Cu3Ge (Cmcm), (010) surface | r2SCAN | r2SCAN-calculated hydrogen adsorption energy ΔE_H: -0.45 eV | E_ads of CH3 (r2SCAN): 0.60 eV | r²SCAN adsorption energy difference ΔE_H − ΔE_CH3: -1.06 eV
iridium diboride(10-11) slab (P63/mmc, No. 194), slab: large | r2SCAN | r2SCAN-calculated hydrogen adsorption energy ΔE_H: -0.49 eV | r2SCAN-calculated sulfur adsorption energy ΔE_S: -0.81 eV | E_ads(H) − E_ads(S) (r2SCAN): 0.32 eV
nickel gallium silicide (Ni2GaSi) (P-6m2, No. 187), (0001) surface, slab: large | r2SCAN | r2SCAN-calculated hydrogen adsorption energy ΔE_H: -0.63 eV | r2SCAN-calculated chlorine adsorption energy ΔE_Cl: -1.19 eV | E_ads(H) − E_ads(Cl) (r2SCAN): 0.56 eV
intermetallic ZrSn2 (Cmcm, No. 63), slab: large | r2SCAN | r2SCAN-calculated hydrogen adsorption energy ΔE_H: 0.19 eV | r2SCAN-calculated nitrogen adsorption energy ΔE_N: -0.09 eV | E_ads(H) − E_ads(N) (r2SCAN): 0.28 eV
yttrium tungsten carbide (YWC2) (Pnma, No. 62), (101) surface, slab: large | r2SCAN | r2SCAN-calculated hydrogen adsorption energy ΔE_H: -1.25 eV
HfTi3S6 (R-3), (11-23) surface, slab: large | r2SCAN | r2SCAN-calculated hydrogen adsorption energy ΔE_H: 0.13 eV
calcium nickel hydride (CaNiH3) (Pm-3m, No. 221), (100) surface | r2SCAN | r2SCAN-calculated hydrogen adsorption energy ΔE_H: -0.42 eV
Pd3PtSb4 (P2/m), (110) surface | r2SCAN | r2SCAN-calculated hydrogen adsorption energy ΔE_H: -0.11 eV | E_ads of CO (r2SCAN): -0.76 eV | r²SCAN adsorption energy difference ΔE_H − ΔE_CO: 0.65 eV
NiSbAs(100) slab (P213, No. 198), slab: large | r2SCAN | r2SCAN-calculated hydrogen adsorption energy ΔE_H: 0.21 eV | E_ads of CO (r2SCAN): -0.92 eV | r²SCAN adsorption energy difference ΔE_H − ΔE_CO: 1.13 eV
zirconium nitride (Zr7N8) (P-1, No. 2) | r2SCAN | r2SCAN-calculated hydrogen adsorption energy ΔE_H: -0.15 eV
intermetallic Ni3Ga2Al(001) slab (P1, No. 1) | r2SCAN | r2SCAN-calculated hydrogen adsorption energy ΔE_H: -0.20 eV
intermetallic NiPd3Hg2Al3(001) slab (I4mm, No. 107), slab: large | r2SCAN | r2SCAN-calculated hydrogen adsorption energy ΔE_H: 0.32 eV | r2SCAN-calculated oxygen adsorption energy ΔE_O: 1.73 eV | E_ads(H) − E_ads(O) (r2SCAN): -1.41 eV